Compound & Case & Functional & Remark & Largest outward offset of the film's O from its terminal cation layer [Å] \\
\hline
a shorted capacitor of polar (Pca21) Hf0.5Zr0.5O2 (111) between Pt(111) electrodes & 6 cation planes thick, ordered alloy, fcc Pt strained to fit the film, abrupt single-domain model, polarization counted from cubic fluorite, with 1/2 N added for each outermost cation at its top interface, polarized toward the top interface, at the interface that the polarization points toward & r²SCAN+rVV10 & not checked against measurements; an electrode reconstructed & 0.98 \\
short-circuited TiN(111)/Hf$_{0.5}$Zr$_{0.5}$O$_{2}$(001)/TiN(111) capacitor with a polar Pca2_1 film and Ti-terminated electrodes & 8 cation planes thick, ordered alloy, rock-salt TiN strained to fit the film, abrupt single-domain model, polarization counted from cubic fluorite, with 1/2 O removed and 1/2 N added for each outermost cation at its top interface, polarized toward the top interface, at the interface that the polarization points toward & r²SCAN+rVV10 & not checked against measurements; the film became distorted at an interface; the film reconstructed here & 1.60 \\